Simulation summary

pair of bare Ru(0001) and, as its reference, amorphous SiO<sub>2</sub> with 4.1 OH/nm², initial uptake of AlCl3 after the inhibitor aniline (100 Pa; a layer with a one-molecule gap in each cell wherever it stays), at 10 Pa precursor
functional: transition-state theory on rev-vdW-DF2//r2SCAN+rVV10 (no better than guessing on published processes)
remark: this method missed its lab check on sticking probabilities; first steps on ideal surfaces, not a film's selectivity; one patch of a glass that a learned potential made; the reference surface relaxed to a lower form; the slab has a lower form; this approach missed its lab check on selectivity; uptake on Ru(0001) may be too high; uptake on SiO2 may be too high
log10 of the uptake rate on Ru(0001) over that on SiO2 (150 °C): 0.0
log10 of the uptake rate on Ru(0001) over that on SiO2 (250 °C): 0.0
log10 of the uptake rate on Ru(0001) over that on SiO2 (350 °C): 0.0